Relaxed structures from a DFT study of Mg on Si's site at the Si core of the 90° Shockley partial in SiC (F-43m)

They can include metastable forms and reference structures, such as a clean host or a free molecule. Learned potentials proposed many of the starting structures, and made any amorphous part.

The defect in the dipole's cell (C288MgSi287, charge -1, net moment 1 μB), relaxed in r2SCAN:
576
Lattice="15.0888 -15.1411 0.0158 16.9147 15.1411 -0.0209 0 0 12.3218" pbc="T T T"
Si 17.463 -12.286 0.012
C 12.054 -10.417 0.012
C 17.395 -10.397 0.009
Si 13.838 -9.78 0.011
C 8.443 -7.883 0.019
C 13.824 -7.885 0.008
Si 15.608 -7.255 0.007
Si 10.241 -7.24 0.008
C 15.645 -5.364 0.005
C 20.927 -5.378 0.006
Si 22.7 -4.787 0.022
Si 6.602 -4.698 0.019
Si 12.088 -4.715 0.003
Si 17.432 -4.734 0.003
C 22.753 -2.9 0.023
C 27.846 -2.918 0.007
C 6.527 -2.822 0.018
C 12.191 -2.823 0.001
C 17.538 -2.845 0
Si 2.884 -2.194 0.01
Si 14.027 -2.199 0.002
C 2.624 -0.307 0.029
C 14.284 -0.315 0.004
Si 0.818 0.321 0.004
Si 10.954 0.474 0.018
C 16.272 2.21 -0.002
C 27.268 2.156 0.006
Si 18.074 2.842 -0.006
Si 29.045 2.828 -0.005
Si 12.798 2.885 -0.003
C 18.15 4.732 0.001
C 23.548 4.682 0.03
C 12.857 4.755 0.003
Si 25.351 5.332 0.006
Si 14.62 5.371 0.001
Si 19.947 5.354 0.005
C 9.339 7.242 -0.003
C 14.633 7.251 0.005
C 19.965 7.251 0.003
Si 11.102 7.849 0.02
Si 16.398 7.886 0
Si 21.755 7.887 0.008
C 11.082 9.714 0.047
C 16.363 9.774 -0.004
C 21.73 9.784 -0.002
Si 12.827 10.353 0.006
Si 18.13 10.41 -0.007
C 18.035 12.299 -0.015
Si 14.472 12.906 -0.017
Si 23.543 2.757 0.066
Si 24.523 -2.325 0.17
C 25.057 -0.5 0.606
C 26.591 -0.495 1.316
Mg 8.591 0.402 1.338
C 13.054 -12.937 1.547
C 14.739 -10.408 1.549
C 20.033 -10.368 1.531
Si 16.508 -9.773 1.548
C 11.13 -7.89 1.55
C 16.491 -7.885 1.546
C 21.774 -7.877 1.539
Si 12.929 -7.254 1.549
Si 18.263 -7.252 1.544
C 12.966 -5.354 1.549
C 18.292 -5.369 1.543
Si 20.067 -4.753 1.545
Si 9.364 -4.656 1.517
Si 14.77 -4.73 1.546
C 20.15 -2.868 1.539
C 14.878 -2.838 1.546
C 9.403 -2.732 1.461
Si 11.303 -2.156 1.524
Si 16.693 -2.205 1.538
C 22.172 -0.381 1.489
C 16.935 -0.319 1.523
Si 13.456 0.333 1.546
Si 18.758 0.311 1.497
Si 30.177 0.31 1.511
C 3.266 2.228 1.532
C 13.629 2.219 1.538
C 18.957 2.199 1.527
C 8.418 2.441 1.504
Si 15.411 2.847 1.538
Si 20.792 2.804 1.533
Si 4.994 2.898 1.515
Si 10.154 2.927 1.538
C 15.489 4.734 1.541
C 20.844 4.709 1.543
C 26.243 4.665 1.54
C 10.226 4.794 1.537
Si 6.701 5.403 1.511
Si 11.982 5.377 1.545
Si 17.269 5.366 1.54
C 17.288 7.258 1.541
Si 13.746 7.871 1.547
Si 19.07 7.891 1.541
C 13.715 9.749 1.548
C 19.042 9.787 1.537
Si 15.464 10.395 1.537
Si 20.825 10.433 1.537
C 15.373 12.28 1.524
Si 17.113 12.93 1.523
C 16.89 14.82 1.517
Si 14.817 -12.297 1.55
Si 11.132 -9.805 1.553
Si 23.546 -7.294 1.55
Si 7.545 -7.231 1.563
C 23.542 -5.444 1.559
C 7.55 -5.304 1.554
Si 25.292 -4.84 1.625
C 3.831 -2.811 1.558
Si 21.924 -2.272 1.553
Si 26.966 -2.33 1.555
Si 5.629 -2.149 1.573
C 5.377 -0.256 1.597
C 11.669 -0.289 1.563
Si 3.505 0.344 1.556
Si 26.269 2.727 1.552
Si 22.653 5.329 1.568
C 11.99 7.244 1.556
C 22.666 7.25 1.551
C 25.264 -2.995 1.715
C 24.383 2.107 1.657
Si 23.92 0.232 1.869
C 29.279 -0.337 3.01
Si 21.34 0.269 3.017
Si 27.403 0.263 2.963
Si 7.58 2.972 3.022
C 15.717 -12.928 3.088
Si 17.47 -12.289 3.091
C 12.051 -10.425 3.089
C 17.396 -10.403 3.087
Si 13.835 -9.784 3.088
Si 19.153 -9.763 3.081
C 8.442 -7.889 3.099
C 13.824 -7.889 3.086
C 19.132 -7.887 3.083
Si 15.608 -7.257 3.085
Si 20.895 -7.272 3.082
Si 10.237 -7.233 3.087
C 15.646 -5.367 3.083
C 20.903 -5.413 3.085
C 10.256 -5.31 3.079
Si 22.669 -4.846 3.092
Si 12.076 -4.702 3.087
Si 17.431 -4.735 3.082
Si 6.655 -4.638 3.101
C 22.676 -3.019 3.089
C 27.849 -2.903 3.102
C 12.157 -2.803 3.09
C 17.535 -2.848 3.078
C 6.65 -2.68 3.107
Si 2.874 -2.198 3.088
Si 14.013 -2.192 3.085
Si 19.325 -2.223 3.076
Si 8.627 -2.116 3.074
C 2.635 -0.307 3.079
C 14.277 -0.308 3.094
C 19.547 -0.335 3.054
Si 0.832 0.322 3.067
Si 10.833 0.338 3.126
Si 16.092 0.323 3.075
C 11.006 2.233 3.07
C 16.278 2.211 3.073
C 21.657 2.156 3.096
C 27.243 2.162 3.065
C 5.821 2.358 3.077
Si 12.772 2.85 3.079
Si 18.08 2.84 3.071
Si 29.034 2.817 3.06
C 12.843 4.734 3.084
C 18.155 4.734 3.077
C 23.545 4.68 3.13
C 7.566 4.831 3.068
Si 25.352 5.327 3.088
Si 9.338 5.398 3.072
Si 14.612 5.36 3.082
Si 19.953 5.357 3.082
C 14.628 7.243 3.085
C 9.338 7.256 3.083
C 19.975 7.263 3.081
Si 11.106 7.846 3.101
Si 16.394 7.881 3.081
Si 21.771 7.905 3.087
C 11.091 9.7 3.129
C 16.36 9.77 3.077
C 21.762 9.826 3.079
Si 12.827 10.357 3.094
Si 18.126 10.407 3.074
C 18.028 12.296 3.065
Si 14.467 12.916 3.055
C 9.167 -0.376 3.158
Si 6.04 0.511 3.219
Si 23.532 2.757 3.186
Si 24.357 -2.349 3.267
C 23.845 -0.514 3.731
Si 8.128 0.497 4.319
C 22.305 -0.501 4.403
C 26.734 -0.381 4.548
C 13.038 -12.941 4.622
Si 14.81 -12.303 4.626
C 14.734 -10.412 4.628
C 20.025 -10.359 4.635
Si 11.15 -9.784 4.631
Si 16.505 -9.776 4.626
C 11.141 -7.879 4.626
C 16.488 -7.888 4.625
C 21.772 -7.867 4.629
Si 18.259 -7.255 4.622
Si 23.545 -7.283 4.638
Si 7.543 -7.236 4.641
Si 12.935 -7.25 4.625
C 12.972 -5.354 4.621
C 18.287 -5.375 4.622
C 23.544 -5.426 4.645
C 7.548 -5.314 4.64
Si 20.06 -4.765 4.622
Si 9.368 -4.684 4.644
Si 14.774 -4.73 4.621
C 20.136 -2.891 4.619
C 3.807 -2.833 4.627
C 14.884 -2.84 4.618
Si 21.907 -2.328 4.61
Si 26.96 -2.274 4.632
Si 16.695 -2.204 4.617
Si 5.58 -2.148 4.631
C 16.935 -0.318 4.612
Si 3.425 0.335 4.643
Si 13.446 0.336 4.65
Si 18.738 0.315 4.598
Si 30.156 0.308 4.568
C 3.252 2.229 4.624
C 13.639 2.221 4.619
C 18.946 2.205 4.614
C 8.43 2.326 4.57
Si 15.418 2.846 4.615
Si 20.772 2.819 4.62
Si 26.339 2.806 4.638
Si 4.979 2.911 4.622
Si 10.185 2.901 4.602
C 15.492 4.734 4.621
C 20.837 4.719 4.627
C 26.279 4.708 4.623
C 10.212 4.77 4.611
Si 22.645 5.339 4.65
Si 6.693 5.414 4.604
Si 11.978 5.368 4.625
Si 17.272 5.364 4.619
C 11.986 7.236 4.638
C 17.288 7.255 4.62
C 22.662 7.255 4.632
Si 13.745 7.865 4.627
Si 19.069 7.886 4.621
C 13.716 9.741 4.628
C 19.036 9.779 4.615
Si 15.462 10.395 4.616
Si 20.816 10.422 4.616
C 15.37 12.285 4.602
Si 17.112 12.931 4.601
C 16.891 14.823 4.579
Si 25.301 -4.827 4.683
C 25.278 -2.974 4.74
C 9.407 -2.788 4.66
Si 11.292 -2.151 4.654
C 5.169 -0.284 4.678
C 11.63 -0.269 4.699
C 24.557 2.14 4.741
Si 24.989 0.258 4.954
C 7.794 -0.291 6.019
Si 21.513 0.26 6.047
Si 8.318 -2.146 6.112
C 19.635 -0.336 6.098
C 29.361 -0.341 6.125
Si 27.568 0.262 6.081
C 21.689 2.158 6.137
Si 7.584 2.937 6.111
C 7.572 4.796 6.136
Si 9.339 5.386 6.149
C 18.029 12.297 6.147
Si 14.472 12.906 6.143
C 15.705 -12.928 6.17
Si 17.456 -12.286 6.172
C 12.054 -10.419 6.172
C 17.391 -10.397 6.169
Si 13.837 -9.781 6.17
Si 19.144 -9.74 6.163
C 8.443 -7.887 6.181
C 13.824 -7.886 6.167
C 19.133 -7.865 6.165
Si 10.245 -7.25 6.171
Si 15.608 -7.255 6.166
Si 20.903 -7.248 6.165
C 15.646 -5.364 6.164
C 20.925 -5.374 6.168
C 10.279 -5.349 6.164
Si 22.699 -4.786 6.183
Si 6.601 -4.698 6.177
Si 12.092 -4.72 6.164
Si 17.432 -4.734 6.162
C 22.753 -2.899 6.184
C 27.846 -2.918 6.168
C 6.52 -2.81 6.175
C 12.202 -2.83 6.159
C 17.539 -2.844 6.157
Si 2.875 -2.196 6.173
Si 14.036 -2.198 6.161
Si 19.336 -2.219 6.15
C 2.61 -0.309 6.187
C 14.315 -0.316 6.162
Si 0.81 0.32 6.162
Si 16.1 0.322 6.15
Si 6.037 0.359 6.19
C 16.28 2.211 6.157
C 27.268 2.156 6.166
C 5.867 2.259 6.151
C 11.073 2.349 6.155
Si 18.078 2.843 6.154
Si 23.543 2.756 6.226
Si 29.045 2.827 6.154
Si 12.823 2.897 6.158
C 18.152 4.733 6.161
C 23.548 4.681 6.191
C 12.866 4.765 6.166
Si 25.352 5.329 6.167
Si 14.627 5.377 6.163
Si 19.948 5.355 6.166
C 9.337 7.244 6.159
C 14.635 7.255 6.167
C 19.965 7.252 6.164
Si 11.102 7.85 6.18
Si 16.399 7.887 6.161
Si 21.755 7.887 6.17
C 11.081 9.715 6.208
C 16.363 9.774 6.157
C 21.729 9.786 6.16
Si 12.827 10.353 6.166
Si 18.128 10.409 6.155
Si 24.523 -2.324 6.331
Si 10.923 0.499 6.28
C 25.057 -0.5 6.767
Si 8.818 0.505 7.326
C 26.591 -0.495 7.477
C 9.416 -2.741 7.62
C 22.171 -0.38 7.649
C 8.448 2.32 7.633
C 13.051 -12.938 7.708
Si 14.814 -12.297 7.711
C 14.737 -10.408 7.71
C 20.024 -10.36 7.691
Si 11.133 -9.809 7.715
Si 16.505 -9.772 7.709
C 11.134 -7.897 7.712
C 16.489 -7.884 7.706
C 21.771 -7.876 7.7
Si 12.932 -7.259 7.709
Si 23.543 -7.294 7.712
Si 7.546 -7.231 7.723
Si 18.26 -7.249 7.705
C 12.972 -5.36 7.707
C 18.291 -5.366 7.704
C 23.541 -5.444 7.72
C 7.552 -5.301 7.713
Si 9.372 -4.666 7.675
Si 14.774 -4.732 7.706
Si 20.065 -4.749 7.707
C 20.148 -2.865 7.7
C 3.821 -2.815 7.719
C 14.886 -2.84 7.704
Si 21.924 -2.271 7.714
Si 26.966 -2.331 7.716
Si 11.342 -2.155 7.682
Si 16.7 -2.204 7.697
Si 5.607 -2.141 7.734
C 11.769 -0.302 7.732
C 16.95 -0.318 7.683
Si 3.469 0.342 7.723
Si 13.51 0.326 7.709
Si 18.766 0.312 7.657
Si 30.174 0.31 7.671
C 3.252 2.23 7.693
C 13.65 2.219 7.699
C 18.961 2.2 7.688
Si 26.269 2.726 7.714
Si 15.424 2.849 7.699
Si 20.794 2.806 7.694
Si 4.975 2.909 7.677
Si 10.198 2.945 7.685
C 15.495 4.737 7.702
C 20.846 4.71 7.704
C 26.244 4.663 7.702
C 10.217 4.796 7.7
Si 22.654 5.329 7.729
Si 6.692 5.406 7.671
Si 11.985 5.379 7.704
Si 17.273 5.368 7.701
C 11.987 7.243 7.717
C 17.289 7.259 7.702
C 22.667 7.251 7.712
Si 13.746 7.871 7.708
Si 19.07 7.891 7.702
C 13.713 9.749 7.71
C 19.04 9.786 7.698
Si 15.462 10.394 7.698
Si 20.821 10.431 7.699
C 15.37 12.279 7.685
Si 17.11 12.929 7.685
C 16.885 14.82 7.678
Si 25.291 -4.84 7.786
C 5.302 -0.258 7.769
C 24.383 2.106 7.818
C 25.264 -2.995 7.876
Si 23.92 0.232 8.03
C 9.121 -0.278 9.034
Si 27.403 0.263 9.125
C 17.392 -10.401 9.248
Si 19.148 -9.759 9.243
C 13.824 -7.89 9.249
C 19.129 -7.885 9.244
Si 15.608 -7.257 9.247
Si 20.892 -7.269 9.241
Si 10.239 -7.236 9.247
C 15.646 -5.367 9.246
C 20.901 -5.411 9.245
C 10.262 -5.313 9.234
Si 12.085 -4.711 9.244
Si 17.431 -4.734 9.244
C 22.676 -3.018 9.25
C 12.177 -2.816 9.246
C 17.536 -2.846 9.241
Si 14.031 -2.194 9.244
Si 19.325 -2.221 9.238
Si 8.613 -2.099 9.191
C 2.613 -0.307 9.247
C 19.548 -0.333 9.218
C 29.279 -0.338 9.172
Si 0.82 0.321 9.232
Si 10.883 0.343 9.227
Si 16.115 0.322 9.239
Si 21.341 0.269 9.18
C 11.016 2.236 9.218
C 16.286 2.212 9.238
C 27.243 2.161 9.227
C 5.81 2.363 9.223
Si 18.085 2.842 9.234
Si 29.034 2.816 9.223
Si 7.571 2.949 9.181
Si 12.786 2.853 9.234
C 12.845 4.734 9.243
C 18.158 4.736 9.239
C 7.573 4.808 9.202
Si 25.352 5.327 9.249
Si 9.337 5.398 9.235
Si 14.615 5.361 9.242
Si 19.955 5.359 9.244
C 14.628 7.244 9.246
C 9.336 7.254 9.243
C 19.977 7.264 9.242
Si 16.394 7.882 9.242
Si 21.772 7.907 9.248
C 16.359 9.769 9.238
C 21.764 9.829 9.238
Si 18.125 10.407 9.236
C 18.025 12.295 9.227
Si 14.466 12.915 9.217
C 15.712 -12.927 9.25
Si 17.463 -12.286 9.253
C 12.051 -10.426 9.252
Si 13.835 -9.785 9.25
C 8.443 -7.887 9.26
Si 22.668 -4.845 9.253
Si 6.656 -4.632 9.258
C 27.849 -2.904 9.263
C 6.652 -2.667 9.254
Si 2.869 -2.197 9.254
C 14.32 -0.311 9.256
Si 6.014 0.511 9.347
C 21.658 2.157 9.258
Si 23.532 2.757 9.347
C 23.545 4.68 9.291
Si 11.105 7.845 9.263
C 11.09 9.699 9.29
Si 12.826 10.356 9.256
Si 24.357 -2.349 9.428
C 23.845 -0.514 9.892
Si 8.119 0.507 10.367
C 22.305 -0.501 10.565
C 26.734 -0.382 10.709
Si 30.155 0.307 10.733
C 8.424 2.324 10.706
C 16.888 14.823 10.747
C 13.038 -12.941 10.785
Si 14.81 -12.302 10.79
C 14.734 -10.411 10.791
C 20.026 -10.359 10.791
Si 11.15 -9.783 10.793
Si 16.505 -9.775 10.79
C 11.141 -7.877 10.788
C 16.488 -7.888 10.788
C 21.773 -7.871 10.779
Si 18.259 -7.255 10.785
Si 23.544 -7.284 10.8
Si 7.545 -7.23 10.8
Si 12.936 -7.25 10.788
C 12.973 -5.354 10.785
C 18.287 -5.375 10.785
C 23.544 -5.427 10.805
C 7.552 -5.303 10.797
Si 20.06 -4.765 10.784
Si 25.3 -4.828 10.845
Si 9.372 -4.666 10.785
Si 14.774 -4.73 10.785
C 20.136 -2.891 10.782
C 3.817 -2.827 10.785
C 9.425 -2.751 10.774
C 14.885 -2.841 10.784
Si 21.907 -2.328 10.772
Si 26.96 -2.274 10.793
Si 11.308 -2.168 10.797
Si 16.697 -2.204 10.782
Si 5.598 -2.131 10.798
C 5.162 -0.273 10.82
C 11.642 -0.291 10.796
C 16.938 -0.318 10.783
Si 3.422 0.34 10.799
Si 13.462 0.333 10.786
Si 18.74 0.316 10.765
C 3.251 2.233 10.781
C 13.632 2.218 10.779
C 18.947 2.205 10.778
Si 15.417 2.846 10.777
Si 20.773 2.82 10.782
Si 26.339 2.806 10.799
Si 4.981 2.911 10.781
Si 10.172 2.897 10.751
C 15.49 4.733 10.781
C 20.838 4.72 10.789
C 26.279 4.71 10.785
C 10.211 4.766 10.768
Si 22.647 5.342 10.811
Si 6.696 5.407 10.755
Si 11.976 5.365 10.785
Si 17.271 5.364 10.78
C 11.985 7.234 10.799
C 17.288 7.255 10.781
C 22.664 7.258 10.793
Si 13.744 7.864 10.788
Si 19.069 7.887 10.782
C 13.716 9.74 10.789
C 19.038 9.781 10.775
Si 15.462 10.395 10.777
Si 20.82 10.427 10.777
C 15.37 12.285 10.764
Si 17.112 12.931 10.764
C 25.278 -2.975 10.901
C 24.557 2.141 10.903
Si 24.989 0.258 11.115
C 7.806 -0.38 11.924
Si 8.323 -2.128 12.225
Si 21.513 0.26 12.209
Si 27.568 0.262 12.243
C 15.71 -12.928 12.332
Si 19.151 -9.744 12.326
C 19.136 -7.868 12.325
Si 20.906 -7.253 12.323
C 10.272 -5.331 12.319
Si 19.336 -2.22 12.314
C 19.634 -0.337 12.263
C 29.361 -0.341 12.288
Si 16.085 0.322 12.315
Si 6.093 0.356 12.296
C 21.689 2.158 12.299
C 5.874 2.256 12.298
C 11.033 2.321 12.309
Si 7.595 2.935 12.29
C 7.57 4.805 12.279
Si 9.338 5.382 12.313
